First-principles data

PdAu2In2 [R-3m]; DFT (r2SCAN); hyperbolic window width: 0.00 eV; mean imaginary part of the interband dielectric function from 800 to 2500 nm: 11